We ran r²SCAN on chromium in an interstitial position in Mo₂C [#60] and found that its partial charge on chromium from Bader analysis is 0.54 e, its Cr site moment, m(Cr) is 0 Bohr magnetons, its V_rel is 11.2 Å3, its minimum Cr-C distance is 2.13 Å and its minimum Cr-Mo distance is 2.16 Å.
When Cr migration by the vacancy mechanism in MoC [P-6m2] (on Mo's site, paired with a vacancy of Mo) is calculated with r²SCAN, the QTAIM charge of Cr in the ground-state configuration is 1.19 e, the μ(Cr) in the lowest-energy state is 0 Bohr magnetons, the relaxation volume in the lowest-energy state is -5.9 Å3 and the shortest Cr-C distance in the lowest-energy state is 2.04 Å.